Within r2SCAN meta-GGA, Ba₅Sr₂Ta₃O₁₅ [I4] is found to have a distance between the nearest tantalum and oxygen atoms of 1.86 angstrom, a distance between the nearest strontium and oxygen atoms of 2.43 angstrom and a distance between the nearest barium and oxygen atoms of 2.68 angstrom.
Within r2SCAN+rVV10, BaGdI₄ [C2/c] is found to have a distance between the nearest gadolinium and iodine atoms of 3.25 angstrom and a distance between the nearest barium and iodine atoms of 3.48 angstrom.